Crystal; Space group; Method; Mean Bader effective charge QB of Hf [e]; Mean Bader effective charge QB of In [e]; Mean Bader effective charge QB of B [e]
hafnium indium boride (Hf5In3B); #193; r²SCAN; 1.24; -1.41; -1.97